* wurtzite GaN [P63mc], B on Ga's site next to O on N's site, charge +1, Cs symmetry, local vibrational mode: the 8th highest of 10, in a phonon gap: DFT-r2SCAN (remark: its lab check passed, but had no case like this) mode frequency (harmonic) 431 cm⁻¹, harmonic vibrational frequency with the defect's ¹¹B replaced by ¹⁰B 436 cm⁻¹